DFT results

[r2SCAN ΔSCF on r2SCAN+rVV10 geometries] NH2/NH3-terminated AlN(0001) (3:1, one adsorbate on each top Al atom), surface Al atom (bonded to 3 N, and to O of the adsorbate; 1.9 Å below the adsorbate-free surface's top heavy atom) beside reacted CO2 (turned into CH2NO2 (with NH2 from the slab, on Al)), coverage 1.00 per nm² (remark: its lab check passed, but had no case like this; the slab has an unscreened polarization field; other products may be lower): final-state (screening) contribution to the Al 2p3/2 binding energy shift from the substrate line = 0.21 eV